L12 Pu3Ga
functional: DFT (r2SCAN)
remark: not the ground state
net magnetic moment μ: 4.29 μB/atom

Fe5Co2Ni5 (space group C2/m)
functional: BEEF-vdW
net magnetic moment μ: 1.61 μB/atom

GdAg2 (space group I4/mmm, #139)
functional: DFT-PBEsol
net magnetic moment μ: 2.38 μB/atom

CoBr2 (space group P-3m1), sheet, 1 layer
functional: r2SCAN+rVV10
net magnetic moment μ: 1.00 μB/atom

AgCo4MnTe2Se6 (space group R3m)
functional: DFT-PBEsol
net magnetic moment μ: 0.28 μB/atom

(1 1 0)-oriented MgSc2Co surface (space group P4/mmm, #123), t_film = 4.4 Å
functional: hybrid DFT (HSE06)
net magnetic moment μ: 0.00 μB/atom

NiC4N2H8O4 (space group C2/m, #12)
functional: rVV10
net magnetic moment μ: 0.11 μB/atom

Mn5BeTe6 (space group Cm, #8)
functional: DFT-PBEsol
remark: not the ground state
net magnetic moment μ: 2.05 μB/atom